HSE06 predicts that TiV<sub>2</sub>S<sub>6</sub> [#12] has a calculated least direct gap of 0.26 eV. r2SCAN+rVV10 predicts that Tl3LaSb2Te6 [C2/m] has a mean Bader basin volume (Tl) of 32.0 Å³, a mean Bader basin volume (La) of 24.0 Å³, a mean Bader basin volume (Sb) of 25.7 Å³ and a mean Bader basin volume (Te) of 41.0 Å³. r²SCAN gives AcNpO<sub>4</sub>(OH)<sub>2</sub> [#2] an electron density of states mass of 44 m_e, an effective density of conduction states at 300 K of 7.3e+21 per cm³, a distance to the next conduction band of 0.55 eV, a hole mass of 3.3 m_e, a hole density of states mass of 3.9 m_e and an effective density of valence states at 300 K of 1.9e+20 per cm³. r²SCAN gives Sc6Ge2Se3S [C2/m] an interband ε2 (3 eV) of 8.6 and an interband ε2 (5 eV) of 7.9. r²SCAN predicts that AgScMo<sub>2</sub>O<sub>8</sub> [#164] has a calculated band gap of 3.20 eV. r²SCAN gives InGaSn<sub>3</sub> [#11] an interband ε2 (0.5 eV) of 171, an interband ε2 (0.75 eV) of 124, an interband ε2 (1 eV) of 85, an interband ε2 (1.25 eV) of 56, an interband ε2 (1.5 eV) of 43 and an interband ε2 (2 eV) of 25. r2SCAN+rVV10 predicts that Tl<sub>2</sub>AgU<sub>2</sub>Se<sub>6</sub> [#12] has a net moment of 0.00 μB per atom. r2SCAN+rVV10 shifted to the HSE06 gap gives Fr2NbOCl5 [I4mm] an onset of direct absorption at 1 per μm of 3.63 eV, a calculated onset above band gap of 0.28 eV, an onset of direct absorption at 10 per μm of 4.24 eV, a direct absorption at 589 nm of 0.00 per μm and an efficiency of an ideal solar cell 0.5 μm thick by direct absorption of 0.6 %.